Within a collision-limit estimate on r²SCAN-D4//PBE0-D3(BJ), the gas-phase reaction Pd(tfac)2 → Pd(tfac) + tfac (tfac: trifluoroacetylacetonato) (remark: not checked against measurements) is found to have a log10 of the upper limit to the high-pressure-limit rate constant (s⁻¹) at 200 °C of -18.8, a log10 of the upper limit to the high-pressure-limit rate constant (s⁻¹) at 300 °C of -11.6 and a log10 of the upper limit to the high-pressure-limit rate constant (s⁻¹) at 400 °C of -6.6.
the gas-phase reaction GeCl(OH)3 → GeCl(OH)2 + OH was studied in a collision-limit estimate on ωB97M-V//PBE0-D3(BJ) (remark: not checked against measurements), where its log10 of the upper limit to the high-pressure-limit rate constant (s⁻¹) at 200 °C equals -28.2, its log10 of the upper limit to the high-pressure-limit rate constant (s⁻¹) at 300 °C equals -20.1 and its log10 of the upper limit to the high-pressure-limit rate constant (s⁻¹) at 400 °C equals -14.4.
Within a collision-limit estimate on PBE0-D3(BJ), the gas-phase reaction MoO2Cl2 → MoOCl2 + O (remark: not checked against measurements) is found to have a log10 of the upper limit to the high-pressure-limit rate constant (s⁻¹) at 200 °C of -44.8, a log10 of the upper limit to the high-pressure-limit rate constant (s⁻¹) at 300 °C of -33.8 and a log10 of the upper limit to the high-pressure-limit rate constant (s⁻¹) at 400 °C of -26.1.
the gas-phase reaction [PbI2]2 → 2 PbI2 was studied in a collision-limit estimate on PBE0-D3(BJ) (remark: not checked against measurements), where its log10 of the upper limit to the high-pressure-limit rate constant (s⁻¹) at 200 °C equals 6.0, its log10 of the upper limit to the high-pressure-limit rate constant (s⁻¹) at 300 °C equals 8.4 and its log10 of the upper limit to the high-pressure-limit rate constant (s⁻¹) at 400 °C equals 10.1.
Within a collision-limit estimate on PBE0-D3(BJ), the gas-phase reaction BH → B + H (remark: not checked against measurements) is found to have a log10 of the upper limit to the high-pressure-limit rate constant (s⁻¹) at 200 °C of -20.8, a log10 of the upper limit to the high-pressure-limit rate constant (s⁻¹) at 300 °C of -14.4 and a log10 of the upper limit to the high-pressure-limit rate constant (s⁻¹) at 400 °C of -9.9.
Within a collision-limit estimate on CCSD(T)//PBE0-D3(BJ), the gas-phase reaction HfCl2(NMe2)2 → HfCl(NMe2)2 + Cl (remark: not checked against measurements) is found to have a log10 of the upper limit to the high-pressure-limit rate constant (s⁻¹) at 200 °C of -41.2, a log10 of the upper limit to the high-pressure-limit rate constant (s⁻¹) at 300 °C of -31.1 and a log10 of the upper limit to the high-pressure-limit rate constant (s⁻¹) at 400 °C of -24.0.
Within a collision-limit estimate on ωB97M-V//PBE0-D3(BJ), the gas-phase reaction Pb(NEt2)4 → Pb(NEt2)3 + NEt2 (remark: not checked against measurements) is found to have a log10 of the upper limit to the high-pressure-limit rate constant (s⁻¹) at 200 °C of 7.3, a log10 of the upper limit to the high-pressure-limit rate constant (s⁻¹) at 300 °C of 9.7 and a log10 of the upper limit to the high-pressure-limit rate constant (s⁻¹) at 400 °C of 11.4.
Within a collision-limit estimate on CCSD(T)//PBE0-D3(BJ), the gas-phase reaction GeMe3Cl → GeMe2Cl + Me (remark: not checked against measurements) is found to have a log10 of the upper limit to the high-pressure-limit rate constant (s⁻¹) at 200 °C of -18.5, a log10 of the upper limit to the high-pressure-limit rate constant (s⁻¹) at 300 °C of -12.0 and a log10 of the upper limit to the high-pressure-limit rate constant (s⁻¹) at 400 °C of -7.4.
the gas-phase reaction SnCl3(OAc) → SnCl3 + OAc was studied in a collision-limit estimate on ωB97M(2)//PBE0-D3(BJ) (remark: not checked against measurements), where its log10 of the upper limit to the high-pressure-limit rate constant (s⁻¹) at 200 °C equals -20.4, its log10 of the upper limit to the high-pressure-limit rate constant (s⁻¹) at 300 °C equals -13.4 and its log10 of the upper limit to the high-pressure-limit rate constant (s⁻¹) at 400 °C equals -8.5.
the gas-phase reaction BiMe2(NCO) → BiMe2 + NCO was studied in a collision-limit estimate on ωB97M(2)//PBE0-D3(BJ) (remark: not checked against measurements), where its log10 of the upper limit to the high-pressure-limit rate constant (s⁻¹) at 200 °C equals -17.0, its log10 of the upper limit to the high-pressure-limit rate constant (s⁻¹) at 300 °C equals -10.9 and its log10 of the upper limit to the high-pressure-limit rate constant (s⁻¹) at 400 °C equals -6.6.
Within a collision-limit estimate on ωB97M(2)//PBE0-D3(BJ), the gas-phase reaction HfCl3I → HfCl3 + I (remark: not checked against measurements) is found to have a log10 of the upper limit to the high-pressure-limit rate constant (s⁻¹) at 200 °C of -22.7, a log10 of the upper limit to the high-pressure-limit rate constant (s⁻¹) at 300 °C of -15.8 and a log10 of the upper limit to the high-pressure-limit rate constant (s⁻¹) at 400 °C of -11.1.
Within a collision-limit estimate on r²SCAN-D4//PBE0-D3(BJ), the gas-phase reaction GeH3Cl → GeH2Cl + H (remark: not checked against measurements) is found to have a log10 of the upper limit to the high-pressure-limit rate constant (s⁻¹) at 200 °C of -19.7, a log10 of the upper limit to the high-pressure-limit rate constant (s⁻¹) at 300 °C of -13.2 and a log10 of the upper limit to the high-pressure-limit rate constant (s⁻¹) at 400 °C of -8.7.
Within a collision-limit estimate on ωB97M(2)//PBE0-D3(BJ), the gas-phase reaction PMe2Ph → PMe2 + Ph (remark: not checked against measurements) is found to have a log10 of the upper limit to the high-pressure-limit rate constant (s⁻¹) at 200 °C of -20.5, a log10 of the upper limit to the high-pressure-limit rate constant (s⁻¹) at 300 °C of -13.5 and a log10 of the upper limit to the high-pressure-limit rate constant (s⁻¹) at 400 °C of -8.7.
Within a collision-limit estimate on ωB97M(2)//PBE0-D3(BJ), the gas-phase reaction NH2Cl → NHCl + H (remark: not checked against measurements) is found to have a log10 of the upper limit to the high-pressure-limit rate constant (s⁻¹) at 200 °C of -25.7, a log10 of the upper limit to the high-pressure-limit rate constant (s⁻¹) at 300 °C of -18.3 and a log10 of the upper limit to the high-pressure-limit rate constant (s⁻¹) at 400 °C of -13.1.
the gas-phase reaction AlMeCl2(NCMe) → AlMeCl2 + MeCN (NCMe: acetonitrile) was studied in a collision-limit estimate on ωB97M-V//PBE0-D3(BJ) (remark: not checked against measurements), where its log10 of the upper limit to the high-pressure-limit rate constant (s⁻¹) at 200 °C equals 6.4, its log10 of the upper limit to the high-pressure-limit rate constant (s⁻¹) at 300 °C equals 8.2 and its log10 of the upper limit to the high-pressure-limit rate constant (s⁻¹) at 400 °C equals 9.5.
the gas-phase reaction InH2(OEt) → InH(OEt) + H was studied in a collision-limit estimate on ωB97M-V//PBE0-D3(BJ) (remark: not checked against measurements), where its log10 of the upper limit to the high-pressure-limit rate constant (s⁻¹) at 200 °C equals -16.0, its log10 of the upper limit to the high-pressure-limit rate constant (s⁻¹) at 300 °C equals -10.3 and its log10 of the upper limit to the high-pressure-limit rate constant (s⁻¹) at 400 °C equals -6.3.